Simulation summary

hydroxylated m-HfO2(-111) (2.3 terminal OH nm⁻², 2.3 bridging OH nm⁻²), reaction O-H* + O-MoO2Cl* → (O)2MoO2* + HCl (later ligand exchange; following O-H* + MoO2Cl2 → O-MoO2Cl* + HCl; the grafted Mo is bonded to two O of the surface), 1.31 nm² cell
functional: r²SCAN+rVV10
remark: not checked against measurements
reaction energy (to the separated products): 1.95 eV
reaction energy (to the separated products, at the best site found): 1.70 eV
reaction energy (to the adsorbed products, before desorption): 2.92 eV

*CH3CH2CHC → *CH3CHCHC + *H on NbSi2(10-12) (Si-terminated)
functional: RPBE//rev-vdW-DF2
remark: not checked against measurements
reaction energy (each species adsorbed separately): -0.09 eV

clean (110) surface of molybdenum, reaction MoO2Br2 → MoOBr2* + O* at a full inhibitor layer of acetylacetone (enol) (bound by Hacac → C5H7O2* + ½ H2; 3.3 per nm²), 1.54 nm² cell
functional: rev-vdW-DF2//r²SCAN+rVV10
remark: not checked against measurements; its electronic state is in doubt
reaction energy (from the separated reactants to the adsorbed products): -0.96 eV

CH4* decomposition into CH3* and H* on ruthenium (0001) precovered with 6.9 CH3 nm⁻², 1.02 nm² cell
functional: RPBE//rev-vdW-DF2
remark: not checked against measurements
reaction energy (each species adsorbed separately): 0.72 eV

CH3NH* dissociation to CH3* and NH* on the silicon-terminated (021) surface of C49-phase TiSi2 (a < c < b setting)
functional: r²SCAN+rVV10//rev-vdW-DF2
remark: not checked against measurements
reaction energy (each species adsorbed separately): -0.68 eV

amorphous Al2O3 with 7.2 OH per nm², reaction OH* + phenol → OPh* + H2O, 1.11 nm² cell
functional: ωB97M-V//r²SCAN+rVV10
remark: not checked against measurements; one patch of a glass that a learned potential made; the slab has a lower form
reaction energy (from the separated reactants to the adsorbed products): -0.81 eV

Ti(NH2)Br4* → Ti(NH)Br4* + H* on N/Ti-terminated TiN(100)
functional: optB88-vdW//rev-vdW-DF2
remark: this method puts whole depositions too far uphill
reaction energy (each species adsorbed separately): 0.72 eV

the reaction SiHN(C(CH3)(NCH3))(CH3)* → Me-amd* + SiH* on Ni(111), Me-amd: N,N'-dimethylacetamidinate
functional: optB88-vdW//rev-vdW-DF2
remark: not checked against measurements
reaction energy (each species adsorbed separately): -0.02 eV

OH-terminated α-cristobalite SiO2(101), 4.9 single SiOH/nm², reaction O-Hf(NEtMe)3* + H2Se → O-Hf(NEtMe)2(SeH)* + HNEtMe (co-reactant's ligand exchange; following O-H* + Hf(NEtMe)4 → O-Hf(NEtMe)3* + HNEtMe; the grafted Hf is bonded to one O and one OH of the surface), 1.63 nm² cell
functional: RPBE//r²SCAN+rVV10
remark: not checked against measurements; other bonds change too
reaction energy (from the separated reactants to the separated products): -1.63 eV
reaction energy (from the separated reactants to the adsorbed products, before desorption): 0.40 eV

scission of TiF2* into TiF* and F* on γ-TiAl(110) terminated by Al
functional: r²SCAN+rVV10//rev-vdW-DF2
remark: this method puts whole depositions too far uphill; the energy of spin polarization is rev-vdW-DF2's; the slab's lower magnetic state isn't used
reaction energy (each species adsorbed separately): 0.99 eV

surface reaction H2* → 2 H* over the Al-terminated (110) plane of Al3Ta
functional: rev-vdW-DF2
remark: not checked against measurements
reaction energy (each species adsorbed separately): 0.18 eV

clean (110) surface of tungsten, reaction C5H13O2Si* + H2O → C5H14O2Si + OH* at a full inhibitor layer of trimethoxy(propyl)silane (bound by Si(nPr)(OMe)3 → SiC5H13O2* + CH2O* + ½ H2; 2.0 per nm²), 1.48 nm² cell
functional: RPBE//r²SCAN+rVV10
remark: r2SCAN+rVV10 missed its lab check on layers' densities and losses; the reference surface relaxed to a lower form
reaction energy (from the separated reactants to the separated products): -1.03 eV

the reaction acac* → CH3C(O)CHC(CH2)O* + H* on Rh(111), acac: acetylacetonate
functional: r²SCAN+rVV10//rev-vdW-DF2
remark: not checked against measurements; the slab's lower magnetic state isn't used
reaction energy (each species adsorbed separately): -0.41 eV

the reaction SiO* → O* + Si* on Mo/Si-terminated tetragonal MoSi2(110)
functional: rev-vdW-DF2
remark: not checked against measurements
reaction energy (each species adsorbed separately): -0.46 eV

clean (111) surface of copper, reaction MoCl5 → MoCl4* + Cl* at a full inhibitor layer of butanethiol (bound by BuSH → C4H9S* + ½ H2; 6.1 per nm²), less one molecule per cell,, 1.48 nm² cell
functional: optB88-vdW//r²SCAN+rVV10
remark: not checked against measurements; includes a rearrangement of the surface; the inhibitors move aside, over an unknown barrier
reaction energy (from the separated reactants to the adsorbed products): -1.70 eV

*CH3OH → *CH3O + *H on RuAl(100) (Al-terminated)
functional: rev-vdW-DF2
remark: not checked against measurements
reaction energy (each species adsorbed separately): -0.94 eV

NiAl(110) with 9.7 F per nm² on the terrace, etch step *NiF + *F → NiF2(g) (the Ni is an adatom, and takes F from the terrace), 0.92 nm² cell
functional: r²SCAN+rVV10
remark: not checked against measurements; other bonds change too
reaction energy (to the adsorbed products, before desorption): -0.22 eV

otherwise clean Si(001)-2×1, with one C atom in the nearest like top site that isn't bonded to the site, reaction H* + H* → H2(g) (recombinative desorption) at the two atoms of one dimer (Si-H and Si-H), 2.36 nm² cell
functional: rev-vdW-DF2//r²SCAN+rVV10
remark: not checked against measurements
reaction energy (to the separated products): 1.86 eV
reaction energy (to the adsorbed products, before desorption): 1.79 eV
desorption energy of the gaseous product: 0.06 eV

bare tetragonal SrTiO3(001), TiO2-ended, etch step *TiF2 + HF(g) → *TiF2-F + H (on 1 O) (HF splitting its H-F bond; once the site has reacted with 2 HF), 1.21 nm² cell
functional: rev-vdW-DF2//r²SCAN+rVV10
remark: not checked against measurements; other bonds change too; the product isn't quite the equation's; the reference surface relaxed to a lower form
reaction energy (from the separated reactants to the product): -1.69 eV

AlN(0001) with 3/4 ML NH2 and 1/4 ML NH3 on the top-layer Al atoms, reaction N-H* + Ru(PhEt)(Et-chd) → N-Ru(Et-chd)(PhEt·H)* (Ru(PhEt)(Et-chd) = (1-ethyl-1,4-cyclohexadiene)(ethylbenzene)ruthenium), 1.00 nm² cell
functional: rev-vdW-DF2//r²SCAN+rVV10
remark: not checked against measurements; includes a surface proton's move; the polar slab has an unscreened field
reaction energy (from the separated reactants to the adsorbed products): 1.13 eV

amorphous Si3N4 with 4.3 NH2 and 4.3 NH per nm², reaction Mo(CO)6 → MoC6O6(NH2)* (in which the surface's Si-N bond parts, with what it took from the surface in brackets) at a full inhibitor layer of butanal (bound by butanal → C4H8O*; 0.9 per nm²), 1.16 nm² cell
functional: r²SCAN+rVV10
remark: not checked against measurements; its edge-sharing tetrahedra may be unusually reactive; one patch of a glass that a learned potential made; the slab has a lower form
reaction energy (from the separated reactants to the adsorbed products): -0.51 eV

the reaction Al(C2H5)(dmap)* → Al(C2H5)* + dmap* on Al-terminated θ-CuAl2(001), dmap: 1-dimethylamino-2-propoxide
functional: r²SCAN+rVV10//rev-vdW-DF2
remark: this method puts whole depositions too far uphill
reaction energy (each species adsorbed separately): -0.01 eV